First-principles data

With r2SCAN, we obtain for LaCu2Al2 (I4/mmm) an unscreened Drude plasma energy of 5.26 eV, a lowest unscreened intraband plasma energy over electric-field directions of 5.14 eV, a lowest plasmon frequency of 13.03 eV, a negative of the ratio of the real to the imaginary part of the permittivity at 633 nm of 0.41, an opaque-surface solar absorptance α_sol of 38 % and a daylight transmission at 10 nm thickness of 37 %.

Calculations on ordered Hf0.75Zr0.25Si (Pm) with r2SCAN yield an unscreened Drude plasma energy of 2.93 eV, a lowest plasmon frequency of 18.70 eV, an opaque-surface solar absorptance α_sol of 45 %, a daylight transmission at 10 nm thickness of 27 %, a hyperbolic bandwidth of 0.00 eV and an avg. Im ε_inter for λ from 800 to 2500 nm of 40.

With r2SCAN, we obtain for CaPt2Al (Pmmn) an unscreened Drude plasma energy of 4.75 eV, a lowest unscreened intraband plasma energy over electric-field directions of 2.39 eV, a lowest plasmon frequency of 10.86 eV, a negative of the ratio of the real to the imaginary part of the permittivity at 633 nm of 0.41, an opaque-surface solar absorptance α_sol of 40 % and a daylight transmission at 10 nm thickness of 33 %.

Calculations on CaPd6Sn6 (Immm) with r2SCAN yield an unscreened Drude plasma energy of 3.52 eV, a lowest unscreened intraband plasma energy over electric-field directions of 2.52 eV, a lowest plasmon frequency of 14.20 eV, a negative of the ratio of the real to the imaginary part of the permittivity at 633 nm of 0.09, an opaque-surface solar absorptance α_sol of 40 % and a daylight transmission at 10 nm thickness of 22 %.

Calculations on ordered Ba0.5Ca0.5ZnGa (P-3m1) with r2SCAN yield an unscreened Drude plasma energy of 3.58 eV, a lowest unscreened intraband plasma energy over electric-field directions of 3.23 eV, a lowest plasmon frequency of 10.85 eV, a negative of the ratio of the real to the imaginary part of the permittivity at 633 nm of 0.02, an opaque-surface solar absorptance α_sol of 46 % and a daylight transmission at 10 nm thickness of 26 %.

Calculations on Sr3Mg4 (I4/mmm) with r2SCAN yield an unscreened Drude plasma energy of 4.36 eV, a lowest unscreened intraband plasma energy over electric-field directions of 4.01 eV, a lowest plasmon frequency of 9.00 eV, a negative of the ratio of the real to the imaginary part of the permittivity at 633 nm of 1.1, an opaque-surface solar absorptance α_sol of 27 % and a daylight transmission at 10 nm thickness of 39 %.

With r2SCAN, we obtain for Hf4SiC2P (P-6m2) an unscreened Drude plasma energy of 3.38 eV, a lowest unscreened intraband plasma energy over electric-field directions of 1.98 eV, a lowest plasmon frequency of 20.19 eV, a negative of the ratio of the real to the imaginary part of the permittivity at 633 nm of 0.15, an opaque-surface solar absorptance α_sol of 47 % and a daylight transmission at 10 nm thickness of 28 %.

With r2SCAN, we obtain for Hf4AuGaN2 (P-6m2) an unscreened Drude plasma energy of 3.77 eV, a lowest unscreened intraband plasma energy over electric-field directions of 2.14 eV, a lowest plasmon frequency of 15.42 eV, a negative of the ratio of the real to the imaginary part of the permittivity at 633 nm of 0.08, an opaque-surface solar absorptance α_sol of 43 % and a daylight transmission at 10 nm thickness of 24 %.